Relaxed structures from a DFT study of K on Al's site in GaAl7N8 (Cm)

They can include metastable forms and reference structures, such as a clean host or a free molecule. Learned potentials proposed many of the starting structures, and made any amorphous part.

A periodic cell (Al27Ga4KN32, charge -1, net moment 1 μB), relaxed in DD-RSH-CAM with forces of up to 0.11 eV/Å left:
64
Lattice="-5.0094 -6.2314 -5.3961 5.0094 -6.2314 5.3961 -5.0098 -6.2314 5.3975" pbc="T T T"
Al -5.087 -7.817 -2.707
K -2.563 -6.105 -1.886
Al -2.459 -9.369 -1.835
N -4.373 -9.336 -1.845
N -4.991 -6.235 -1.788
N -6.916 -12.464 0.017
N -6.95 -9.297 -0.031
Ga -4.996 -9.328 -0.02
N -1.899 -9.339 -0.008
Al -0.001 -9.342 0.005
Ga 0.025 -6.235 0.026
N -1.9 -3.134 -0.006
N -1.823 -6.238 0.354
Al -7.52 -10.86 0.794
N -4.372 -10.934 0.863
Al -2.504 -10.894 0.853
N 0.618 -10.881 0.938
N 0.627 -7.858 0.947
N -4.397 -7.759 0.933
N 0.629 -4.615 0.943
N 0.618 -1.59 0.93
Al -2.482 -7.791 0.96
Al -2.48 -4.689 0.976
N -6.758 -14.322 2.516
N -6.699 -10.494 2.453
N -1.969 -14.088 2.646
N -1.997 -10.846 2.641
Al -4.97 -14.058 2.675
Al -4.832 -10.886 2.676
Al -0.111 -10.889 2.691
Al -4.997 -7.773 2.711
Al -0.006 -7.798 2.704
Al 0.002 -4.667 2.705
N -1.89 -7.821 2.765
N -1.889 -4.644 2.775
N -4.397 -15.612 3.627
Al -2.53 -15.571 3.595
N -4.372 -12.47 3.554
Al -2.309 -12.473 3.6
N 0.631 -9.375 3.554
N -4.402 -9.316 3.615
Al -2.527 -9.344 3.598
Al 2.508 -9.253 3.617
N -4.366 -6.228 3.569
Al -2.472 -6.237 3.594
N 0.588 -6.237 3.595
Al 2.491 -6.228 3.604
N -1.947 -9.402 5.346
Al -0.08 -12.465 5.44
Al -4.996 -9.353 5.41
Ga -0.008 -9.37 5.402
Ga -4.994 -6.244 5.402
Al 0.004 -6.24 5.396
N 3.075 -6.238 5.392
N -1.977 -12.466 5.481
Al -2.519 -14.019 6.329
Al -2.511 -10.901 6.334
N 0.617 -10.944 6.332
Al -2.476 -7.855 6.282
N 0.635 -7.767 6.266
Al 2.497 -7.8 6.276
N -1.888 -13.982 8.117
N -1.896 -10.964 8.121
Al -0.005 -10.908 8.108

A periodic cell (Al27Ga4KN32, charge -2), relaxed in DD-RSH-CAM:
64
Lattice="-5.0094 -6.2314 -5.3961 5.0094 -6.2314 5.3961 -5.0098 -6.2314 5.3975" pbc="T T T"
Al -5.108 -7.814 -2.714
Al -2.449 -9.371 -1.841
N -4.368 -9.322 -1.847
K -2.63 -6.23 -1.813
Al -2.449 -3.089 -1.841
N -6.952 -9.283 -0.055
Ga -9.993 -12.461 0.004
N -6.915 -12.461 0.011
Ga -5.009 -9.33 -0.011
N -1.895 -9.329 -0.01
N -1.895 -3.131 -0.01
N -1.794 -6.23 0.401
N -4.37 -10.934 0.859
Al -2.51 -10.889 0.859
N 0.625 -10.875 0.933
Al -7.473 -10.842 0.878
N 0.633 -7.857 0.946
N -4.392 -7.749 0.931
N 0.634 -4.603 0.946
N 0.625 -1.585 0.932
Al -2.47 -7.784 0.974
Al -2.47 -4.676 0.974
N -6.731 -14.353 2.49
N -6.73 -10.569 2.49
N -1.982 -14.09 2.63
N -1.982 -10.832 2.63
Al -4.957 -14.046 2.669
Al -4.957 -10.877 2.67
Al -0.099 -10.877 2.683
Al -5.012 -7.786 2.712
Al 0 -7.801 2.705
Al 0 -4.659 2.705
N -1.889 -7.822 2.775
N -1.889 -4.638 2.776
N -4.35 -12.462 3.548
N 0.642 -9.369 3.549
N -4.397 -15.608 3.62
Al -2.533 -15.57 3.594
Al -2.301 -12.461 3.591
N -0.043 -12.461 3.607
Al -2.533 -9.353 3.595
N -4.397 -9.315 3.62
N -4.367 -6.23 3.56
Al -2.47 -6.23 3.601
N 0.585 -6.23 3.59
Al 2.49 -6.23 3.606
N -1.942 -9.408 5.342
Al -4.998 -15.576 5.402
Ga -4.971 -12.461 5.413
Al -0.102 -12.461 5.442
Ga 0.001 -9.361 5.385
Al -4.998 -9.347 5.401
Al -0.002 -6.23 5.392
N 3.079 -6.23 5.393
N -1.99 -12.462 5.491
Al -2.512 -14.028 6.339
Al -2.511 -10.895 6.338
N 0.618 -10.943 6.327
Al -2.463 -7.849 6.274
N 0.64 -7.758 6.255
Al 2.499 -7.803 6.255
N -1.894 -13.958 8.124
N -1.894 -10.965 8.124
Al -0.003 -10.905 8.108

A periodic cell (Al27Ga4KN32, charge -1, net moment 1 μB), relaxed in DD-RSH-CAM:
64
Lattice="-5.0094 -6.2314 -5.3961 5.0094 -6.2314 5.3961 -5.0098 -6.2314 5.3975" pbc="T T T"
Al -5.092 -7.81 -2.726
Al -2.46 -9.369 -1.856
N -4.374 -9.326 -1.855
Al -2.461 -3.092 -1.856
N -5.007 -6.23 -1.8
K -2.573 -6.231 -1.637
N -6.958 -9.299 -0.054
Ga -5.019 -9.341 -0.025
N -1.9 -9.326 -0.022
N -1.901 -3.135 -0.022
N -1.749 -6.23 0.504
Al -7.485 -10.862 0.884
N -4.374 -10.933 0.856
Al -2.513 -10.899 0.853
N 0.616 -10.873 0.915
N 0.631 -7.855 0.938
N -4.394 -7.747 0.911
N 0.63 -4.605 0.937
N 0.616 -1.587 0.916
Al -2.513 -7.873 1.002
Al -2.514 -4.588 1.002
N -6.763 -14.308 2.511
N -6.763 -10.615 2.511
N -1.974 -14.091 2.624
N -1.974 -10.833 2.624
Al -4.974 -14.048 2.657
Al -4.975 -10.874 2.656
Al -0.083 -10.882 2.67
Al -5.018 -7.783 2.705
Al 0.011 -7.802 2.706
Al 0.012 -4.658 2.706
N -1.886 -7.808 2.754
N -1.886 -4.652 2.753
N -4.365 -12.461 3.538
N 0.634 -9.366 3.542
N -4.371 -6.231 3.549
N -4.402 -15.607 3.602
Al -2.534 -15.567 3.593
Al -2.299 -12.462 3.569
Al -2.534 -9.356 3.592
N -4.402 -9.316 3.603
Al -2.483 -6.229 3.608
N 0.586 -6.23 3.582
Al 2.49 -6.23 3.594
N -1.95 -9.393 5.341
Al -4.997 -15.582 5.388
Ga -4.842 -12.462 5.401
Al -0.122 -12.462 5.425
Ga -0.01 -9.35 5.371
Al -4.998 -9.341 5.388
Ga -4.991 -6.23 5.391
N -1.908 -6.231 5.395
Al -0.005 -6.23 5.385
N 3.074 -6.23 5.379
N -2.006 -12.461 5.471
Al 2.496 -7.792 6.248
Al -2.504 -14.039 6.33
Al -2.505 -10.884 6.331
N 0.614 -10.945 6.307
Al -2.475 -7.83 6.281
N 0.635 -7.759 6.253
N -1.896 -13.965 8.111
N -1.896 -10.959 8.111
Al -0.008 -10.91 8.102

A periodic cell (Al27Ga4KN32, net moment 2 μB), relaxed in DD-RSH-CAM with forces of up to 0.10 eV/Å left:
64
Lattice="-5.0094 -6.2314 -5.3961 5.0094 -6.2314 5.3961 -5.0098 -6.2314 5.3975" pbc="T T T"
Al -5.104 -7.791 -2.711
Al -2.511 -9.442 -1.791
N -4.383 -9.318 -1.847
N -4.902 -6.228 -1.795
Al -2.471 -3.092 -1.846
K -2.475 -6.359 -1.718
N -6.917 -12.456 0.011
Al -5.008 -12.45 -0.007
N -6.96 -9.301 -0.048
Ga -5.026 -9.332 -0.006
N -1.905 -9.316 -0.015
N -1.903 -3.126 -0.015
N -1.773 -6.221 0.482
Al -7.499 -10.851 0.89
N -4.375 -10.924 0.869
Al -2.511 -10.901 0.877
N 0.609 -10.867 0.919
N 0.631 -7.843 0.939
N -4.399 -7.744 0.92
N 0.628 -4.603 0.942
N 0.608 -1.578 0.925
Al -2.525 -7.858 1.012
Al -2.525 -4.582 0.995
N -6.724 -14.403 2.461
N -6.782 -10.635 2.53
N -1.99 -14.067 2.642
N -1.964 -10.845 2.648
Al -4.847 -14.049 2.661
Al -4.982 -10.855 2.66
Al -0.062 -10.887 2.685
Al -5.019 -7.779 2.709
Al 0.011 -7.799 2.708
Al 0.004 -4.657 2.707
N -1.887 -4.65 2.75
N -1.888 -7.804 2.761
N -4.399 -12.457 3.549
N 0.631 -9.356 3.547
N -4.402 -15.605 3.605
Al -2.524 -15.573 3.6
Al -2.357 -12.45 3.583
Al -2.529 -9.357 3.597
N -4.399 -9.313 3.614
N -4.371 -6.231 3.559
Al -2.484 -6.222 3.606
N 0.584 -6.223 3.586
Al 2.487 -6.234 3.595
Ga -5 -18.677 5.394
Al -4.993 -15.575 5.401
Ga -4.861 -12.455 5.423
Al -0.099 -12.457 5.415
N -1.943 -9.38 5.366
Ga 0.005 -9.352 5.365
Al -5.008 -9.342 5.393
N 3.07 -6.22 5.381
N -1.996 -12.456 5.459
Al -2.524 -7.815 6.191
Al 2.507 -7.786 6.247
Al -2.501 -14.033 6.331
Al -2.509 -10.891 6.325
N 0.607 -10.936 6.314
N 0.637 -7.756 6.257
N -1.896 -13.964 8.112
N -1.889 -10.94 8.106
Al 0.006 -10.919 8.105

A periodic cell (Al27Ga4KN32, charge +2, net moment 2 μB), relaxed in DD-RSH-CAM:
64
Lattice="-5.0094 -6.2314 -5.3961 5.0094 -6.2314 5.3961 -5.0098 -6.2314 5.3975" pbc="T T T"
Al -5.101 -7.864 -2.745
Al -2.505 -9.452 -1.782
N -4.378 -9.326 -1.843
N -4.858 -6.23 -1.792
K -2.489 -6.23 -1.792
N -6.913 -12.461 0.018
N -6.949 -9.31 -0.025
Ga -5.01 -9.337 -0.011
N -1.9 -9.333 -0.005
N -1.9 -3.127 -0.005
N -1.805 -6.23 0.448
Al -7.535 -10.868 0.792
N -4.369 -10.929 0.877
Al -2.5 -10.914 0.868
N 0.609 -10.876 0.924
N -4.396 -7.752 0.923
N 0.633 -7.844 0.938
N 0.633 -4.615 0.938
N 0.609 -1.584 0.924
Al -2.522 -7.873 1.007
Al -2.522 -4.587 1.007
N -6.755 -14.38 2.482
N -6.755 -10.543 2.482
Al -4.883 -14.068 2.66
N -1.969 -14.028 2.678
Al -4.883 -10.855 2.66
N -1.969 -10.894 2.678
Al -0.092 -10.827 2.651
Al -4.997 -7.775 2.719
Al 0.012 -7.788 2.709
Al 0.012 -4.672 2.709
N -1.88 -7.813 2.753
N -1.88 -4.647 2.753
N -4.391 -15.6 3.608
Al -2.514 -15.572 3.607
N -4.466 -12.461 3.553
Al -2.512 -12.461 3.592
Al -2.514 -9.351 3.607
N 0.632 -9.365 3.554
N -4.391 -9.323 3.608
Al 2.504 -9.239 3.614
N -4.362 -6.23 3.564
Al -2.475 -6.23 3.598
N 0.595 -6.23 3.592
Al 2.495 -6.23 3.59
Al -4.999 -15.568 5.393
Ga -4.898 -12.461 5.447
N -1.974 -12.461 5.41
Al -4.999 -9.355 5.393
N -1.939 -9.381 5.371
Ga 0 -9.354 5.385
Al 0.012 -6.23 5.391
N 3.07 -6.23 5.377
Al -0.095 -12.461 5.498
Al -2.525 -7.823 6.188
Al -2.504 -14.029 6.319
Al -2.504 -10.893 6.319
N 0.613 -10.939 6.319
N 0.641 -7.763 6.273
Al 2.509 -7.777 6.264
N -1.881 -13.98 8.097
N -1.881 -10.943 8.097
Al 0.013 -10.917 8.116
Ga 0 -12.461 10.781

A periodic cell (Al27Ga4KN32, charge +1, net moment 1 μB), relaxed in DD-RSH-CAM with forces of up to 0.17 eV/Å left:
64
Lattice="-5.0094 -6.2314 -5.3961 5.0094 -6.2314 5.3961 -5.0098 -6.2314 5.3975" pbc="T T T"
Al -5.095 -7.793 -2.704
Al -2.515 -9.44 -1.786
N -4.386 -9.326 -1.845
N -4.855 -6.23 -1.792
K -2.427 -6.23 -1.791
N -6.919 -12.461 0.02
N -6.955 -9.312 -0.025
Ga -5.013 -9.331 -0.015
N -1.907 -9.324 -0.011
N -1.907 -3.136 -0.011
N -1.791 -6.23 0.455
Al -7.545 -10.867 0.801
N -4.373 -10.927 0.869
Al -2.503 -10.907 0.866
N 0.6 -10.876 0.927
N -4.406 -7.752 0.925
N 0.626 -7.849 0.939
N 0.627 -4.611 0.939
N 0.6 -1.584 0.927
Al -2.534 -7.864 1.003
Al -2.534 -4.596 1.003
N -6.741 -14.382 2.478
N -6.741 -10.541 2.478
Al -4.859 -14.06 2.664
N -1.988 -14.068 2.655
Al -4.859 -10.863 2.663
N -1.988 -10.855 2.655
Al -0.086 -10.898 2.693
Al -5.005 -7.771 2.715
Al 0.006 -7.797 2.707
Al 0.006 -4.662 2.707
N -1.886 -7.804 2.753
N -1.887 -4.656 2.753
N -4.397 -15.605 3.61
Al -2.518 -15.577 3.602
N -4.415 -12.461 3.554
Al -2.38 -12.461 3.59
N 0.623 -9.366 3.551
N -4.397 -9.318 3.611
Al -2.518 -9.346 3.602
Al 2.494 -9.251 3.61
N -4.369 -6.23 3.567
Al -2.484 -6.23 3.599
N 0.587 -6.23 3.589
Al 2.488 -6.23 3.591
Al -5.005 -15.575 5.399
Ga -4.875 -12.461 5.436
Al -0.089 -12.461 5.416
N -1.945 -9.38 5.371
Ga -0.003 -9.361 5.381
Al -5.005 -9.347 5.399
Al 0.008 -6.23 5.39
N 3.066 -6.23 5.377
N -1.993 -12.461 5.453
Al -2.536 -7.824 6.197
Al -2.509 -14.027 6.325
Al -2.509 -10.895 6.325
N 0.603 -10.939 6.322
N 0.636 -7.764 6.265
Al 2.506 -7.784 6.262
N -1.89 -13.984 8.107
N -1.89 -10.939 8.107
Al 0.005 -10.921 8.111
Ga -0.002 -12.461 10.789

A periodic cell (Al27Ga4KN32, net moment 2 μB), relaxed in HSE06:
64
Lattice="-5.0094 -6.2314 -5.3961 5.0094 -6.2314 5.3961 -5.0098 -6.2314 5.3975" pbc="T T T"
Al -5.118 -7.802 -2.721
Al -2.508 -9.434 -1.792
N -4.383 -9.312 -1.847
N -4.973 -6.227 -1.796
Al -2.468 -3.094 -1.848
K -2.541 -6.354 -1.709
N -6.92 -12.454 0.009
Al -5.013 -12.448 -0.008
N -6.961 -9.299 -0.043
Ga -5.029 -9.328 -0.008
N -1.904 -9.311 -0.018
N -1.906 -3.124 -0.021
N -1.77 -6.223 0.47
Al -7.497 -10.855 0.894
N -4.38 -10.92 0.867
Al -2.516 -10.892 0.872
N 0.61 -10.865 0.915
N 0.622 -7.843 0.94
N -4.397 -7.741 0.92
N 0.624 -4.601 0.938
N 0.608 -1.571 0.924
Al -2.521 -7.858 1.012
Al -2.516 -4.583 0.989
N -6.728 -14.385 2.467
N -6.788 -10.653 2.541
N -2 -14.078 2.63
N -1.969 -10.831 2.639
Al -4.848 -14.04 2.663
Al -4.984 -10.864 2.666
Al -0.071 -10.876 2.676
Al -5.021 -7.779 2.712
Al 0.014 -7.794 2.714
Al 0.004 -4.656 2.705
N -1.887 -4.65 2.748
N -1.885 -7.799 2.764
N -4.384 -12.455 3.549
N -4.402 -15.603 3.603
Al -2.526 -15.574 3.601
Al -2.296 -12.45 3.585
Al -2.534 -9.353 3.593
N 0.632 -9.359 3.551
N -4.402 -9.313 3.613
N -4.374 -6.226 3.557
Al -2.485 -6.219 3.606
N 0.587 -6.217 3.589
Al 2.488 -6.232 3.592
Ga -5.003 -18.674 5.391
Al -4.997 -15.572 5.395
Ga -4.864 -12.455 5.41
Al -0.111 -12.457 5.43
N -1.944 -9.379 5.363
Al -5.011 -9.338 5.39
Ga 0 -9.35 5.368
N 3.069 -6.213 5.379
N -2.001 -12.454 5.473
Al -2.521 -7.811 6.193
Al 2.504 -7.784 6.237
Al -2.509 -14.03 6.333
Al -2.513 -10.887 6.326
N 0.613 -10.935 6.307
N 0.634 -7.754 6.253
N -1.897 -13.964 8.111
N -1.889 -10.935 8.106
Al 0.005 -10.911 8.1

A periodic cell (Al27Ga4KN32, net moment 2 μB), relaxed in DD-RSH-CAM with forces of up to 0.10 eV/Å left:
64
Lattice="-5.0094 -6.2314 -5.3961 5.0094 -6.2314 5.3961 -5.0098 -6.2314 5.3975" pbc="T T T"
Al -5.119 -7.802 -2.72
Al -2.466 -3.092 -1.852
Al -2.508 -9.436 -1.792
N -4.382 -9.312 -1.848
N -4.978 -6.228 -1.796
K -2.543 -6.349 -1.71
N -6.92 -12.455 0.009
Al -5.011 -12.449 -0.007
N -6.963 -9.298 -0.045
Ga -5.029 -9.328 -0.007
N -1.905 -9.312 -0.017
N -1.906 -3.125 -0.021
N -1.772 -6.224 0.468
Al -7.496 -10.852 0.893
N -4.379 -10.922 0.867
Al -2.517 -10.894 0.873
N 0.611 -10.863 0.917
N 0.623 -7.844 0.942
N -4.398 -7.74 0.921
N 0.625 -4.6 0.94
N 0.608 -1.573 0.925
Al -2.522 -7.859 1.014
Al -2.517 -4.584 0.992
N -6.729 -14.382 2.468
N -6.786 -10.648 2.537
N -2 -14.079 2.63
N -1.968 -10.83 2.639
Al -4.846 -14.039 2.663
Al -4.985 -10.862 2.665
Al -0.073 -10.876 2.676
Al -5.02 -7.778 2.713
Al 0.014 -7.796 2.714
N -1.887 -4.65 2.748
Al 0.004 -4.655 2.706
N -1.885 -7.8 2.762
N -4.386 -12.454 3.546
N 0.633 -9.36 3.549
N -4.402 -15.602 3.602
Al -2.526 -15.575 3.601
Al -2.291 -12.449 3.583
Al -2.534 -9.353 3.594
N -4.402 -9.312 3.613
N -4.372 -6.225 3.556
Al -2.484 -6.219 3.606
N 0.587 -6.218 3.588
Al 2.489 -6.231 3.592
Ga -5.002 -18.673 5.392
Al -4.996 -15.572 5.396
Ga -4.857 -12.455 5.411
Al -0.115 -12.457 5.43
N -1.946 -9.378 5.363
Al -5.011 -9.339 5.391
Ga 0.001 -9.35 5.368
N 3.067 -6.214 5.379
N -2.003 -12.453 5.473
Al -2.523 -7.814 6.191
Al 2.504 -7.784 6.237
Al -2.51 -14.03 6.333
Al -2.513 -10.886 6.327
N 0.613 -10.937 6.309
N 0.636 -7.753 6.256
N -1.896 -13.962 8.11
N -1.889 -10.934 8.107
Al 0.005 -10.912 8.1
